Computed values

Formula & Space group & Method & Result \\
\hline
Y$_{3}$Ni$_{2}$Si$_{4}$ & C2/m & r2SCAN & second-order elastic constant C$_{46}$ 0.9 GPa \\
LaPd5Ga2 & Immm & r2SCAN & mean atoms-in-molecules (AIM) basin volume for La 21.8 Å3; mean atoms-in-molecules (AIM) basin volume for Pd 18.7 Å3; mean atoms-in-molecules (AIM) basin volume for Ga 13.2 Å3 \\
CsLiThSe$_{3}$ & Cmcm & r2SCAN+rVV10 & calculated E$_{g}$ 2.79 eV \\
Ag$_{6}$AuIn$_{2}$ & C2/m & r2SCAN & Drude plasma frequency 7.60 eV; r.m.s. Fermi speed 12.4 ×10⁵ m/s; interconnect figure of merit ρλ 10.8 ×10⁻¹⁶ Ω m²; minimum plasma frequency 7.20 eV; max. plasma freq. 7.82 eV; product of bulk resistivity and mean free path (ρ$_{0λ}$) along the optimal axis 10.2 ×10⁻¹⁶ Ω m² \\
Ca$_{2}$ZnWO$_{6}$ & C2/m & r2SCAN & E$_{form}$ -2.68 eV/atom \\
Ru$_{2}$Ge & Pnma & r2SCAN & interband imaginary permittivity ε″ at 0.5 eV 76; interband imaginary permittivity ε″ at 0.75 eV 59; interband imaginary permittivity ε″ at 1 eV 46; interband imaginary permittivity ε″ at 1.25 eV 45; interband imaginary permittivity ε″ at 1.5 eV 39; interband imaginary permittivity ε″ at 2 eV 33 \\
V$_{4}$MoMn & P4/mmm & r2SCAN & reflectance dip wavelength 460 nm; reflectance at the local minimum of the reflection spectrum 54 % \\
SrEu(CN$_{2}$)Br$_{2}$ & Cm & r2SCAN & density of states effective mass for electrons 0.32 m_e; N$_{c}$ at 300 K 4.5e+18 cm^-3; energy difference from the first conduction band to the next with the same spin 0.35 eV; energy separation to the opposite-spin conduction band minimum 0.19 eV; m$_{h}$* 48 m_e; valence-band density-of-states effective mass 17 m_e \\
Y$_{3}$Sc$_{4}$S$_{8}$ & C2/m & r2SCAN & E$_{form}$ -2.23 eV/atom \\
CuGaSnS4 & I-4 & r2SCAN with spin–orbit coupling & r2SCAN band gap with spin-orbit coupling 1.27 eV \\
In$_{3}$Ga & P4/mmm & r2SCAN & Drude plasma frequency 10.25 eV; r.m.s. Fermi speed 15.5 ×10⁵ m/s; interconnect figure of merit ρλ 7.50 ×10⁻¹⁶ Ω m²; minimum plasma frequency 10.18 eV; max. plasma freq. 10.39 eV; product of bulk resistivity and mean free path (ρ$_{0λ}$) along the optimal axis 7.45 ×10⁻¹⁶ Ω m² \\
MnPd15Sb4 & P4/mmm & r2SCAN & site-resolved magnetic moment (Mn) 4.28 Bohr magnetons \\